compound	case	theory	remark	effective correlation energy U (charge 0) [eV]
interstitial H near the polar-face SiO2/4H-SiC interfaces, model 3	interface 1, 4H-SiC(0001) (Si face) against a-SiO2, site 1.2 Å into the SiO2, nearest neighbours 1 C for charge +1 and 1 Si for charge -1	r²SCAN	one site in one model; the same calculation in HSE06 missed its lab check	0.96